Simulation summary

When Sc<sub>6</sub>BiSe<sub>5</sub>(10-1) surface (C2/m, #12) is calculated with r2SCAN, the specific surface energy is 0.48 J/m².
We ran r2SCAN on Li<sub>2</sub>SiSe<sub>3</sub>(110) surface (Cmc2<sub>1</sub>, #36) and found that its specific surface energy is 0.34 J/m².